Simulation summary

At the Boltzmann equation in r²SCAN+U level, BrMnO2Sr in Cmcm (remark: without scattering by spins) shows a κL,max/κL,min at 300 K from the r²SCAN+U phonon BTE of 6.42, a lattice thermal conductivity along the least conductive direction at 300 K (BTE, r2SCAN+U) of 1.31 W m-1 K-1 and a r2SCAN+U direction-averaged lattice thermal conductivity κL at 300 K of 4.39 W m-1 K-1.

According to Boltzmann equation in r²SCAN+U, MoO2Sc in C2/c (remark: without scattering by spins) has a κL,max/κL,min at 300 K from the r²SCAN+U phonon BTE of 1.38, a lattice thermal conductivity along the least conductive direction at 300 K (BTE, r2SCAN+U) of 20.27 W m-1 K-1 and a r2SCAN+U direction-averaged lattice thermal conductivity κL at 300 K of 23.2 W m-1 K-1.

According to Boltzmann equation in r²SCAN+U, CoO6P2 in C2/c (remark: without scattering by spins) has a κL,max/κL,min at 300 K from the r²SCAN+U phonon BTE of 1.37, a lowest directional κL at 300 K (r²SCAN+U) of 1.36 W m-1 K-1 and an average lattice thermal conductivity at 300 K from the Boltzmann transport equation with r2SCAN+U of 1.58 W m-1 K-1.

At the Boltzmann equation in r²SCAN+U level, Mg3NiO4 in Pm-3m (remark: without scattering by spins) shows a κL,max/κL,min at 300 K from the r²SCAN+U phonon BTE of 1.00 and an average lattice thermal conductivity at 300 K from the Boltzmann transport equation with r2SCAN+U of 38.13 W m-1 K-1.

According to Boltzmann equation in r²SCAN+U, CrHf2O6 in P-1 (remark: without scattering by spins) has a κL,max/κL,min at 300 K from the r²SCAN+U phonon BTE of 1.61, a lattice thermal conductivity along the least conductive direction at 300 K (BTE, r2SCAN+U) of 9.38 W m-1 K-1 and a r2SCAN+U direction-averaged lattice thermal conductivity κL at 300 K of 12.2 W m-1 K-1.

At the Boltzmann equation in r²SCAN+U level, MoO6Y3 in R-3 (remark: without scattering by spins) shows a κL,max/κL,min at 300 K from the r²SCAN+U phonon BTE of 1.18, a lattice thermal conductivity along the least conductive direction at 300 K (BTE, r2SCAN+U) of 13.84 W m-1 K-1, an average lattice thermal conductivity at 300 K from the Boltzmann transport equation with r2SCAN+U of 15.53 W m-1 K-1 and an average lattice thermal conductivity at 300 K for a grain size of 20 nm (r2SCAN+U) of 4.19 W m-1 K-1.

According to Boltzmann equation in r²SCAN+U, CrO5Ti2 in P-1 (remark: without scattering by spins) has a κL,max/κL,min at 300 K from the r²SCAN+U phonon BTE of 1.22, a lattice thermal conductivity along the least conductive direction at 300 K (BTE, r2SCAN+U) of 12.79 W m-1 K-1 and a r2SCAN+U direction-averaged lattice thermal conductivity κL at 300 K of 14.16 W m-1 K-1.

According to Boltzmann equation in r²SCAN+U, BaCr2O6 in Cmcm (remark: without scattering by spins) has a κL,max/κL,min at 300 K from the r²SCAN+U phonon BTE of 4.62, a lattice thermal conductivity along the least conductive direction at 300 K (BTE, r2SCAN+U) of 0.82 W m-1 K-1 and a r2SCAN+U direction-averaged lattice thermal conductivity κL at 300 K of 1.91 W m-1 K-1.

According to Boltzmann equation in r²SCAN+U, ZrWO4 in I41/amd (remark: without scattering by spins) has a κL,max/κL,min at 300 K from the r²SCAN+U phonon BTE of 1.02, a lattice thermal conductivity along the least conductive direction at 300 K (BTE, r2SCAN+U) of 14.37 W m-1 K-1 and a r2SCAN+U direction-averaged lattice thermal conductivity κL at 300 K of 14.48 W m-1 K-1.

At the Boltzmann equation in r²SCAN+U level, Cs3Mn3O16V4 in P-1 (remark: without scattering by spins) shows a κL,max/κL,min at 300 K from the r²SCAN+U phonon BTE of 3.38, a lattice thermal conductivity along the least conductive direction at 300 K (BTE, r2SCAN+U) of 0.38 W m-1 K-1 and a r2SCAN+U direction-averaged lattice thermal conductivity κL at 300 K of 0.865 W m-1 K-1.

At the Boltzmann equation in r²SCAN+U level, O5SiV2 in Fddd (remark: without scattering by spins) shows a κL,max/κL,min at 300 K from the r²SCAN+U phonon BTE of 2.48, a lattice thermal conductivity along the least conductive direction at 300 K (BTE, r2SCAN+U) of 6.85 W m-1 K-1, an average lattice thermal conductivity at 300 K from the Boltzmann transport equation with r2SCAN+U of 13.23 W m-1 K-1 and an average lattice thermal conductivity at 300 K for a grain size of 50 nm (r2SCAN+U) of 8.4 W m-1 K-1.

According to Boltzmann equation in r²SCAN+U, murdochite-type MnNi6O8 (remark: without scattering by spins) has a κL,max/κL,min at 300 K from the r²SCAN+U phonon BTE of 1.00, a lowest directional κL at 300 K (r²SCAN+U) of 16.74 W m-1 K-1 and an average lattice thermal conductivity at 300 K from the Boltzmann transport equation with r2SCAN+U of 16.74 W m-1 K-1.

At the Boltzmann equation in r²SCAN+U level, BaF4Ni in Cmc2_1 (remark: without scattering by spins) shows a κL,max/κL,min at 300 K from the r²SCAN+U phonon BTE of 1.56, a lattice thermal conductivity along the least conductive direction at 300 K (BTE, r2SCAN+U) of 1.13 W m-1 K-1, an average lattice thermal conductivity at 300 K from the Boltzmann transport equation with r2SCAN+U of 1.50 W m-1 K-1 and an average lattice thermal conductivity at 300 K for a grain size of 20 nm (r2SCAN+U) of 0.955 W m-1 K-1.

At the Boltzmann equation in r²SCAN+U level, inverse trirutile Cr2O6W (remark: without scattering by spins) shows a κL,max/κL,min at 300 K from the r²SCAN+U phonon BTE of 1.09, a lattice thermal conductivity along the least conductive direction at 300 K (BTE, r2SCAN+U) of 25.92 W m-1 K-1, an average lattice thermal conductivity at 300 K from the Boltzmann transport equation with r2SCAN+U of 26.66 W m-1 K-1 and an average lattice thermal conductivity at 300 K for a grain size of 50 nm (r2SCAN+U) of 9.6 W m-1 K-1.

According to Boltzmann equation in r²SCAN+U, Fe2O12Se4Sr in P2/m (remark: without scattering by spins) has a κL,max/κL,min at 300 K from the r²SCAN+U phonon BTE of 1.71, a lowest directional κL at 300 K (r²SCAN+U) of 2.60 W m-1 K-1 and an average lattice thermal conductivity at 300 K from the Boltzmann transport equation with r2SCAN+U of 3.33 W m-1 K-1.

According to Boltzmann equation in r²SCAN+U, BaV4O9 in P2/c (remark: without scattering by spins) has a κL,max/κL,min at 300 K from the r²SCAN+U phonon BTE of 2.40, a lattice thermal conductivity along the least conductive direction at 300 K (BTE, r2SCAN+U) of 1.86 W m-1 K-1 and a r2SCAN+U direction-averaged lattice thermal conductivity κL at 300 K of 3.58 W m-1 K-1.